r2SCAN molecular dynamics gives one impact of a neutral 50 eV Ne atom on bare monoclinic HfO₂(1̄11) slab (along the normal, aimed 0.1 Å from the highest Hf atom, closest distance of the line 1.69 Å to O at the top and 0.10 Å to Hf 0.9 Å below the top, with the slab at 0 K) (remark: not checked against measurements; the pseudopotentials make the closest collision's repulsion too high; one trajectory, not a mean) a number of broken bonds remaining in the slab of 0.00.

r2SCAN molecular dynamics predicts that one impact of a neutral 25 eV Xe atom on (2×1)-reconstructed silicon (100) surface with one bromine atom bonded to each dimer atom (perpendicular incidence, target point 0.1 Å from the highest Si, line 0.77 Å from Br lying 2.1 Å above the top and 0.10 Å from Si lying at the top, substrate at 0 K) (remark: not checked against measurements; one trajectory, not a mean) has a number of unrestored bonds in the slab between the remaining atoms, after relaxing of 2 and a number of new bonds in the slab between the atoms that remain, after relaxing of 4.

r2SCAN molecular dynamics gives one impact of a neutral 75 eV Ar atom on clean W(110) (normally incident, offset 0.1 Å from the centre of the widest interatomic gap at the top, straight-line path 1.57 Å from an outermost W and 1.73 Å from a second outermost W, Ts = 0 K) (remark: not checked against measurements; an atom ended towards the impact's periodic image; a longer run might end differently; one trajectory, not a mean) a number of unrestored bonds in the slab between the remaining atoms, after relaxing of 27 and a number of new bonds in the slab between the atoms that remain, after relaxing of 22.